Computed values

[r²SCAN] ScRuPtSn (space group I-4m2), (100) surface, 4.3 Å film: computed band gap = 0.00 eV